Formula & Symmetry & Functional & Minimum optical phonon frequency ω$_{min}$ at the Γ point (imaginary modes negative) [cm⁻¹] \\
\hline
Zn4IrCu & I4/mmm & PET-OMat-S (machine-learned potential) & 57.05 \\